| formula | symmetry | system | theory | remark | result |
|---|---|---|---|---|---|
| bare Si(100), with buckled dimers (p(2×2)) | - | reaction MgCp2 → Mg(C5H5)* + C5H5* (dissociative adsorption), 1.18 nm² cell | RPBE//r2SCAN+rVV10 | r2SCAN+rVV10 missed its lab check on barriers | activation energy from an intermediate 0.72 eV; TS energy vs. separated reactants 0.33 eV; reverse barrier from an intermediate 0.59 eV |
| H interstitial in low-density amorphous InGaZnO4 (4.75 g/cm³) | - | O-site average, CN(O–In) = 3 | r²SCAN | a learned potential made the glass; not checked against measurements | energy relative to the mean O site, charge state +1 -0.16 eV |
| polar orthorhombic (Pca21) HfO2 | - | clamped to the polar phase's (101) plane at -1% biaxial strain, in its own lowest orientation | GGA-PBEsol | not checked against measurements | pseudocubic lattice parameter, shortest axis 4.968 Å; second-longest pseudocubic lattice parameter 5.038 Å; longest edge of the pseudocubic cell 5.227 Å |
| HF/H/Si0.5Ge0.5(100)-(2×1) with 1 ML H, i.e. one H per surface dimer atom | - | molecular adsorption, coverage 0.82 nm⁻² | rev-vdW-DF2//r2SCAN+rVV10 | not checked against measurements; one random arrangement of the alloy | E_ads (negative for stable adsorption) -0.20 eV |
| amorphous indium gallium zinc oxide with an atomic ratio of In:Ga:Zn = 1:3:2 | - | O atom (bonded to 2 Ga; to 1 In and 2 Ga without the defect; 2.54 Å from the defect) at interstitial H (charge -1; as a hydroxyl; nearest metals Ga at 2.4 Å, Ga at 2.4 Å, In at 2.6 Å, In at 2.6 Å and Ga at 3.0 Å) | r²SCAN | such values missed their lab check; a learned potential made the glass; it may ionize in a larger cell; metals trap two of the electrons, and in HSE06 such forms are almost never as stable as charge +1 | C_Q(¹⁷O) -4.41 MHz; EFG asymmetry parameter η 0.74 |
| bare (110) face of tungsten | - | reaction Hf(NMe2)4 → Hf(NMe2)3* + NMe2* (Hf(NMe2)4 = tetrakis(dimethylamido)hafnium) at a full inhibitor layer of butanethiol (bound by BuSH → C4H9* + S* + ½ H2; 2.7 per nm²), cell footprint 1.48 nm², gas pressure set to 10 Pa | transition-state theory on r2SCAN+rVV10 | not checked against measurements; the inhibitors move aside, over an unknown barrier; with estimated vibrations | log10(net TOF / s⁻¹) at 150 °C, without competing reactions -17.4; log10(net TOF / s⁻¹) at 250 °C, without competing reactions -15.4; log10(net TOF / s⁻¹) at 350 °C, without competing reactions -14.5 |
| gaseous PtF5 | - | - | ωB97M-V//PBE0-D3(BJ) | - | ground-state spin multiplicity 2 |
| bare Ru(0001) | - | band of the symmetric Ru-N stretch of NH2 bonded to two Ru (mixed with the skeletal bend at Ru bonded to N and 9 Ru; one mode per cell) at the reacting site after the step NH3 → NH2* + H* (NH3 dissociates at a bond to H), 1.0 nm² cell | rev-vdW-DF2 | such values missed their lab check in r2SCAN+rVV10; the product may have lower forms | wave number (harmonic) 506 cm^-1 |
| NiSi | Pnma | off-center F_Ni | LAK + defect scattering theory | not checked against measurements | orientationally averaged specific residual resistivity (dilute limit) 18.3 μΩ cm per at.% |
| gas-phase reaction RuCl → Ru + Cl | - | - | a collision-limit estimate on ωB97M(2)//PBE0-D3(BJ) | not checked against measurements; spin-orbit coupling is treated only roughly | log10 of an upper bound on the high-pressure rate constant in s⁻¹ at 200 °C -23.4; log10 of an upper bound on the high-pressure rate constant in s⁻¹ at 300 °C -16.7; log10 of an upper bound on the high-pressure rate constant in s⁻¹ at 400 °C -12.0 |
| H-terminated GaN(000-1) | - | reaction In(CH3)3(g) + H* → In(CH3)2* + CH4(g) (exchange with a surface group; the molecule's C atom bonds to the surface group's H atom, and the rest of the molecule stays on the surface) at a surface N atom, H coverage of 3/4 monolayer, surface supercell of 1.05 nm² | HSE06-D3(BJ)//r2SCAN+rVV10 | not checked against measurements | pre-reaction adsorption energy, negative when bound -1.98 eV; reaction energy after desorption of the gaseous product, relative to the separated reactants -1.39 eV; reaction energy to the adsorbed product state, referenced to the separated reactants, before desorption -1.63 eV; desorption energy of the gas-phase product 0.24 eV |
| oxygen vacancy in amorphous In–Ga–Zn–O (In:Ga:Zn = 1:4:1) | - | O site with 2 Ga + 1 Zn neighbours, averaged over 4 sites | HSE | a learned potential made the glass; not checked against measurements; the RPA puts such levels lower in energy; some of its traps are shallow in r2SCAN, and may ionise in a larger cell | transition level ε(2+/0) measured down from the CBM 0.32 eV; Ec − E(+2/0), both charge states taken after any downhill hop 0.10 eV; ε(+2/0) below the CBM, with both charge states at the same site 0.32 eV |
| reaction Mo((CH3)3CN)2Cl2* + Si* → Mo((CH3)3CN)2Cl* + SiCl* on Mo(110) | - | - | rev-vdW-DF2 | - | Mo-Cl bond length in the transition state (breaking bond) 5.08 Å; Cl-Si bond length in the transition state (forming bond) 2.25 Å; magnitude of the imaginary frequency at the transition state in the rigid-slab approximation 68 cm^-1; net QTAIM charge on the adsorbate in the transition state -2.27 e; ZPE correction to the forward barrier -0.06 eV |
| (10-14) surface of NiCl2 | - | top Ni atom (originally bonded to 5 Cl) carrying 2 NH3, 1.44 nm² supercell | r2SCAN+rVV10 | - | Bader charge of the Ni atom 1.15 e; Σq_Bader over the ligands 0.24 e; outward atomic displacement of Ni 0.23 Å; shortest Ni-surface bond distance, d_min 2.38 Å; remaining back-bond count of the Ni atom to the surface 4 |
| SiMe3Cl adsorbed on β-Si3N4(0001) with 6.0 NH2 and 6.0 NH per nm² | - | molecular adsorption, coverage 0.67 nm⁻² | RPA+rSE@PBEsol//r2SCAN+rVV10 | not checked against measurements | E_ads (negative for stable adsorption) -0.40 eV |
| fluorinated monoclinic ZrO2(-111), with 18.0 F per nm² | - | reaction Zr* + 4 F* + CO(g) → Zr vacancy + ZrF4(CO)(g) at a top Zr atom (originally bonded to already come out onto the surface, 6.4 Å from its site, and has 6 F), in a rebuilt form of the surface, 1.33 nm² cell | RPBE//r2SCAN+rVV10 | not checked against measurements; the surface has many rebuilt forms, and lower ones may exist; the surface is metastable, as it has a lower form | overall reaction energy per removed atom 0.80 eV |
| gaseous TaHCl3 | - | name: trichlorohydridotantalum | ωB97X-D3(BJ) | - | maximum Cl-Ta-H angle 113 deg |
| third transition state in the aqueous cleavage of the Si-O bond of Si(OSi(OH)3)2F-OSi(OH)3 (a cluster model of SiO2) by water (helped by H3PO4) | - | 3 further explicit waters, etchant at 1 mol/L, associative path; at this point: H transfer | B3LYP-D4/C-PCM | - | Si–O distance to the leaving group 1.891 Å; magnitude of the unstable-mode frequency 527 cm^-1 |
| H interstitial in an amorphous In-Ga mixed oxide (In:Ga = 1:1 by moles of metal) | - | structure 8, 180 atoms per cell | r2SCAN + transition-state theory | a learned potential made the glass; the activation energy is too high, to judge by measurements | Ea of defect diffusion in charge state +1, 100–400 °C 1.46 eV; Arrhenius pre-exponential of the diffusivity as log10(D0 in cm²/s), q = +1, T = 100–400 °C -0.8 |
| the gas-phase dissociative electron attachment e⁻ + FeCpH → FeCp⁻ + H | - | - | r2SCAN-D4//ωB97X-D3(BJ) | not checked against measurements | thermochemical threshold Eth(0 K) 2.27 eV |
| porous carbon-doped oxide (SiCOH) with a methyl-to-silicon ratio of 2:3 (Si27C18O45H54 supercell) | - | reaction Si-O + HCl → Si-Cl + H-O of one molecule with one Si-O bond, final state, one representative site with initial d(Si–O) = 1.61 Å and ∠Si–O–Si = 149°, attacked Si neighbors 4 O, leaving O neighbors 2 Si | r2SCAN+rVV10 | the glass is a bond-switching model | interatomic distance from the attacked Si center to the leaving-group O 2.94 Å; Si(attacked)–Cl(molecule) distance 2.06 Å; distance between the Cl of the molecule and the transferred H 2.62 Å; interatomic distance between the departing O and the migrating H 0.97 Å |
| amorphous indium gallium zinc oxide with an atomic ratio of In:Ga:Zn = 3:1:2 | - | O atom (bonded to 3 In; 3.32 Å from the defect) at interstitial H (charge +1; as a hydroxyl; nearest metals In at 2.6 Å, In at 2.6 Å, In at 2.7 Å, Ga at 2.8 Å and Ga at 2.9 Å) | r²SCAN | not checked against measurements; a learned potential made the glass; without the cell's charged background, about 0.2 eV higher per unit of positive charge; with the core hole its sign may differ | initial-state O 1s binding energy relative to the average for oxygen in the defect-free film 0.09 eV; O 1s BE shift (initial state only, same atom, defective minus pristine) 0.20 eV |
| sinoite (Si2N2O) | - | Fe at the Si position (FeSi), charge 0, spin 2, about C1 symmetry, nucleus: Si with 1 O at 1.61 Å and 3 N at 1.72 to 1.73 Å, 3.01 Å from the atom with the most spin | DD-PBE0 on HSE06 geometries | the isotropic part lacks core polarization | ²⁹Si Fermi contact term -7.32 MHz; A_dip(²⁹Si) (A∥ = A_iso + 2A_dip) -0.72 MHz |
| amorphous In-Ga-Zn oxide (In:Ga:Zn = 5:1:3) | - | O atom (bonded to 2 In and 2 Zn; 3.17 Å from the defect) at interstitial H (charge -1; as H on metal; nearest metals Zn at 1.7 Å, In at 1.9 Å, In at 2.9 Å, Zn at 3.1 Å and In at 3.5 Å) | r²SCAN | such values missed their lab check; a learned potential made the glass; usually not the lowest form at this charge; includes a lasting rearrangement of the glass | C_Q(¹⁷O) 2.25 MHz; EFG asymmetry parameter η 0.17 |
| F–Mg pair (neutral atoms, isolated) | - | interaction energy as a fraction of the bare internuclear repulsion, lowest state identified | scalar-relativistic r2SCAN | not checked against measurements | screening function φ(0.1 Å) 0.528; screening function φ(0.15 Å) 0.411; screening function φ(0.2 Å) 0.332; screening function φ(0.25 Å) 0.269; screening function φ(0.3 Å) 0.217; screening function φ(0.35 Å) 0.173 |
| (001)-oriented polar orthorhombic Hf0.5Zr0.5O2 (space group Pca2_1) between short-circuited (110)-oriented molybdenum electrodes | - | t = 8 cation layers, ordered alloy, bcc Mo strained to film, monodomain, abrupt interfaces, P = 0 for cubic fluorite, +1/6 O per outermost cation at top interface, P down (away from top) | TASK on r2SCAN+rVV10 geometries | the same calculation in HSE06 missed its lab check | electron barrier height for polarization directed away from the interface 1.76 eV; electron barrier height for polarization directed toward the interface 1.85 eV; EF − EV at the interface that the polarisation points away from 3.58 eV; depth of the valence-band maximum below the electrode Fermi level (P toward the interface) 3.49 eV |
| P21/c monoclinic HfO2 with cation-site Sc (6.25%) and anion-site F (3.12%) | - | unstressed, disorder represented by a single Hf30Sc2O62F2 quasirandom cell | r2SCAN+rVV10 | - | Z*(Sc), mean 3.93 e; Z*(Hf), mean 5.11 e; Z*(O), mean -2.55 e; Z*(F), mean -1.51 e |
| perovskite compound KNbO3 | - | (001) film at -1% biaxial strain, space group Cm, pseudocubic axes a ≤ b, single domain at 0 K and fixed strain | GGA-PBEsol | the same calculation in r2SCAN+rVV10 missed its lab check; functionals give different space groups; the cell is polar, so this may be a frozen ferroelectric's response | out-of-plane dielectric constant between fields of ±1 MV/cm 21.7; induced OOP polarization at 1 MV/cm (dielectrically stiffer sense) 1.77 μC/cm²; stored energy density U (E = 1 MV/cm, out of plane, stiffer polarity) 0.87 J/cm³ |
| the gas-phase dissociation Te(NHMe)2 → Te(NHMe) + NHMe | - | - | B2GP-PLYP-D3(BJ)//ωB97X-D3(BJ) | not checked against measurements | 0 K bond dissociation energy 2.01 eV |
| wurtzite AlN alloyed with Lu at 8.33% of the cation sites | - | unstressed, disorder represented by a single Al44Lu4N48 quasirandom cell | r2SCAN+rVV10 | this method missed its lab check | kt² 9.1 % |
| a-Ta2O5 with an OH site density of 4.7 sites/nm² | - | reaction O-H* + MoCl5 → O-MoCl4* + HCl at a full inhibitor layer of ethanol (bound by EtOH + OH* → C2H5O* + H2O; 4.7 per nm²), less one molecule per cell,, cell footprint 1.27 nm², gas pressure set to 10 Pa | transition-state theory on optB88-vdW//r2SCAN+rVV10 | not checked against measurements; a surface atom is drawn up, over an unknown barrier; from a constrained structure, not a true saddle; one patch of a glass that a learned potential made; the slab has a lower form; the top may be a constrained point on the way into the layer; with estimated vibrations | log10(k/s⁻¹) from the adsorbed state at 400 °C 6.1 |
| bcc Mo(110) metal-to-metal contact with an interfacial layer of melt-quenched TaN, ca. 15 Å thick | - | most stable of 3 small samples, stacking sequence given bottom to top, close-packed rows aligned | r²SCAN | a learned potential made the glass | lower molybdenum net Bader charge per unit area 3.3 e/nm²; electrons lost per unit area by the TaN (Bader analysis, negative if gained) -5.5 e/nm²; net charge per unit area of the top Mo from Bader analysis 2.1 e/nm² |